PET-MAD-S 1.6+D3(BJ) (machine-learned potential) run on HgB2C8N8 [P-3m1, trigonal] finished: lowest optical phonon frequency at Γ (imaginary shown as negative) = 41.55 1/cm
rVV10 run on VSnS3Se [P3m1, trigonal] finished: near-Fermi-level density of states (DOS, window half-width ≈ 0.2 eV) = 0.342 states/eV per atom, near-EF spin polarization = 90.52 %, largest on-site spin moment = 1.155 μ_B
PBEsol run on Sn3Pb5O12 [P1, triclinic] finished: lowest optical phonon frequency at Γ (imaginary shown as negative) = 42.79 1/cm
r²SCAN run on LaAu2Pt3 [Cmmm, orthorhombic] finished: E_form = -0.7 eV per atom